compound	symmetry	system	functional	remark	result
orthorhombic WMo	Cmmm, no. 65	-1.6% axial strain in the [001] direction	DFT-PBE	-	lattice constant a 3.186 Å; lattice constant b 4.516 Å; lattice constant c 4.411 Å; density 14.64 g/cm³; mean distance to the nearest neighbour 2.720 Å; shortest distance from Mo to its first shell of neighbours 2.720 Å
orthorhombic KEuPd₅Cu₅	Cmm2, no. 35	+0.75% biaxial strain parallel to (001)	RPBE+U	doubtful	density of states within about 0.4 eV of the Fermi level 0.425 states/eV per atom; spin polarisation near the Fermi level 12.23 %
hexagonal TiTa₈AlC₆	P6̄m2, no. 187	-2% axial strain in the [112̄0] direction	PET-OMat-S (machine-learned potential)	-	energy relative to the unstrained cell 5.622 meV/atom; uniaxial stress, positive in tension -7.093 GPa
rhombohedral TiScAl₂O₆	R3, no. 146	-	DFT-PBEsol	-	density 4.189 g/cm³; mean distance to the nearest neighbour 1.906 Å; lattice constant a 5.014 Å; lattice constant c 13.26 Å; mean distance from the Ti site to its 6 nearest neighbours 2.047 Å